Q: What does r2SCAN give for Ce3ONSe2 (C2/m)?
A: The site moments (N) is -0.05 μB.